{"formula": "β-Si3N4(0001) (NH2: 6.0 nm⁻², NH: 6.0 nm⁻²)", "case": "band of the Si-N stretch of NH2 bonded to Si (mixed with the motion of the slab's own bonds; rock of NH2 bonded to Si; 8 modes per cell) at the reacting site after the step N-H* + MoCl5 → N-MoCl4* + HCl, 1.5 nm² per periodic cell", "xc": "DFT-PBEsol", "remark": "such values missed their lab check in r2SCAN+rVV10; other bonds also changed, which the equation doesn't show; the product may have lower forms", "harmonic freq. (intensity-weighted avg.) [cm⁻¹]": 864}
{"formula": "Ir(111) with no preadsorbed species", "case": "band of the Ir-O stretch of O bonded to Ir and Mo (2 modes per cell) at the reacting site after the step MoO2Cl2 → MoO2Cl* + Cl*, 1.0 nm² per periodic cell", "xc": "rev-vdW-DF2", "remark": "such values missed their lab check in r2SCAN+rVV10; the product may have lower forms", "harmonic freq. (intensity-weighted avg.) [cm⁻¹]": 345}
{"formula": "Rh(111) with no preadsorbed species", "case": "band of the up-and-down vibration of H bonded to three Rh (one mode per cell) at the reacting site after the step H2O → OH* + H* (H2O dissociates at a bond to H), 1.0 nm² per periodic cell", "xc": "r2SCAN+rVV10", "remark": "such values missed their lab check in r2SCAN+rVV10; the product may have lower forms", "harmonic normal-mode frequency [cm⁻¹]": 1130, "harmonic frequency with H replaced by D [cm⁻¹]": 799}
{"formula": "zinc blende gallium monoarsenide", "sg": "F-43m, no. 216", "case": "H_i–Vac_As complex, charge 0, Cs symmetry, local vibrational mode: the 3rd highest of 3, a bend or wag of H across its bond to Ga", "xc": "RPBE at r2SCAN's lattice", "remark": "the cell may be too small", "harmonic frequency calculated in the 64-atom host supercell with one k-point [cm⁻¹]": 463}
{"formula": "α-cristobalite SiO2(101) surface with 4.9 single silanol groups per nm²", "case": "band of the O-C stretch of CH3 bonded to O (mixed with the bend of CH bonded to two C and Hf; 2 modes per cell) at the reacting site after the step O-H* + Hf(MeCp)2Me(OMe) → O-Hf(MeCp)2(OMe)* + CH4, 1.6 nm² per periodic cell", "xc": "r2SCAN+rVV10", "remark": "such values missed their lab check in r2SCAN+rVV10; the product may have lower forms", "harmonic freq. (intensity-weighted avg.) [cm⁻¹]": 1067}
{"formula": "amorphous InGaZnO4 surface carrying 6.9 × 10¹⁴ OH/cm²", "case": "gain peak (mostly the O-H stretch of weakly hydrogen-bonded OH bonded to two Zn) in the infrared difference spectrum (after less before, reacting groups only, field normal to the surface, 20 cm-1 line width) of the step O-H* + TiCl4 → O-TiCl3* + HCl, 1.2 nm² per periodic cell", "xc": "r2SCAN+rVV10", "remark": "such values missed their lab check in r2SCAN+rVV10; one small patch, and a learned potential made the glass; the product may have lower forms", "harmonic normal-mode frequency [cm⁻¹]": 3785}
{"formula": "Ru(0001) with no preadsorbed species", "case": "band of the antisymmetric deformation of CH3 bonded to N (the lower in wavenumber of 2 such; 2 modes per cell) at the reacting site before the step NMe2* → NMe* + CH3* (earlier: NMe2 is adsorbed alone), 1.0 nm² per periodic cell", "xc": "r2SCAN+rVV10", "remark": "such values missed their lab check in r2SCAN+rVV10", "harmonic freq. (intensity-weighted avg.) [cm⁻¹]": 1367, "harmonic frequency with H replaced by D [cm⁻¹]": 979}
{"formula": "hexagonal gallium mononitride", "case": "O_N–B_Ga complex, charge +1, Cs symmetry, local vibrational mode: the 2nd highest of 10", "xc": "HSE06 at r2SCAN's lattice", "mode frequency (harmonic) [cm⁻¹]": 930}